Calculated properties

Within r²SCAN+rVV10, W(110) with one in four surface atoms substituted by Pt (remark: the added element's arrangement is assumed) is found to have a work function of 4.91 eV.
H3PO4-induced Si–O bond scission of the SiF3-OB(OH)3⁻ anion, a cluster model for borosilicate glass, in water (extra explicit waters: 3, etchant: 1 M, mechanism: associative) was studied in LC-ωPBE-D3(BJ)/SMD//B3LYP-D4 (remark: this method missed its lab check), where its Gibbs energy of the reactant complex relative to the separated reactants (25 °C) equals -0.7 kJ/mol, its Gibbs energy of the first transition state relative to the separated reactants (Si-O forms, 25 °C) equals 16.9 kJ/mol, its Gibbs energy of the first intermediate relative to the separated reactants (adduct, 25 °C) equals 1.0 kJ/mol, its Gibbs energy of the second transition state relative to the separated reactants (H transfer, 25 °C) equals 20.3 kJ/mol, its Gibbs energy of the second intermediate relative to the separated reactants (adduct, 25 °C) equals 9.1 kJ/mol and its Gibbs energy of the third transition state relative to the separated reactants (Si-O forms, 25 °C) equals 18.9 kJ/mol.
wurtzite AlN with 16.7% Zn and 16.7% Hf on the cation sublattice (fully relaxed Al32Zn8Hf8N48 supercell, one special quasi-random structure) was studied in r²SCAN+rVV10, where its mean Bader charge of Al equals 2.50 e, its mean Bader charge of Zn equals 1.09 e, its mean Bader charge of Hf equals 2.33 e and its mean Bader charge of N equals -2.23 e.
The reaction [C2H3O2]* + HfCp(NMe2)3 → NMe2* + [C2H3O2]Hf(C5H5)(NMe2)2* (HfCp(NMe2)3 = (cyclopentadienyl)tris(dimethylamido)hafnium) at a full inhibitor layer of acetic acid (bound by AcOH → C2H3O2* + ½ H2; 7.6 per nm²), less one molecule per cell, on clean Ru(0001) (supercell area of 1.57 nm²) was studied in optB88-vdW//r²SCAN+rVV10 (remark: not checked against measurements; from a constrained structure, not a true saddle), where its transition-state energy (relative to the separated reactants) equals 3.28 eV and its activation barrier (from the adsorbed state) equals 4.10 eV.